The (010) surface of RhIrS3 in Pca21 was studied in r2SCAN+rVV10, where its ionisation energy equals 5.31 eV.
the (210) Li2Ge3B12 surface in P4_2/mmc was studied in DFT (r2SCAN), where its E_surf equals 1.49 J/m^2.
Within DFT (r2SCAN), PrRe2Al2C in P4/mmm (remark: 4f moments left out) is found to have a net magnetic moment μ of 0.00 μB/atom.
the (01-12) Cs6ZnTl6Sn6 surface in R-3 was studied in DFT-PBEsol (remark: perhaps lowered by a distortion), where its E_surf equals 0.12 J/m^2.
FeAl3 (iron trialuminide) in P4_2/mnm was studied in hybrid DFT (HSE06), where its 300 K lattice thermal conductivity (LTC) along a from the Peierls–Boltzmann equation using HSE06 equals 11.06 W m⁻¹ K⁻¹, its lattice thermal conductivity κb at 300 K from HSE06 BTE calculations equals 11.06 W m⁻¹ K⁻¹, its phonon thermal conductivity along c at 300 K from Boltzmann transport calculations with the HSE06 hybrid functional equals 8.92 W m⁻¹ K⁻¹, its MFP below which phonons contribute 50% of κ_lat at 300 K (HSE06, BTE) equals 51.4 nm, its directionally averaged lattice thermal conductivity κL of the isotopically pure crystal at 300 K from the HSE06 phonon BTE equals 10.37 W m⁻¹ K⁻¹ and its fractional four-phonon scattering rate Γ4/Γ_tot of heat-carrying phonons at 300 K from the HSE06 Boltzmann transport equation (BTE) equals 3.3 %. In the lab, FeAl3 (C2/m) shows a thermal conductivity of 7.95 W/(m K) (thin reaction layer between steel and cast Al).
HfPd2 in P6_222 was studied in DFT (r2SCAN), where its E_f equals -0.77 eV per atom.
the (010) ordered SnTe0.2S0.8 surface in Cmc2_1 was studied in DFT (r2SCAN), where its ionisation energy equals 4.86 eV.
MgGa2GeN4 in Pmn2_1 was studied in evGW0 from r2SCAN, where its minimum direct band gap (evGW0) equals 4.16 eV.
Within DFT-PBEsol, NbC8 in P6/mmm (remark: the magnetic order is undecided) is found to have a maximum local magnetic moment of 0.11 Bohr magnetons, a saturation magnetization of 0.00 T, an absolute value of the spin polarization at EF of 0.00 % and a min(E_non-FM) − EFM of -1 meV per magnetic atom.
Ti4CN3 in R-3m was studied in DFT (r2SCAN), where its compression modulus equals 288 GPa.
Within DFT (r2SCAN), the (111) Ca5Ga6O14 surface in Cmc2_1 is found to have an E_surf of 1.10 J/m^2.
Within r2SCAN+D4, ScSbS3 in Pnma is found to have a density of 3.79 g/cm^3 and a formation energy with respect to competing phases of 1 meV per atom.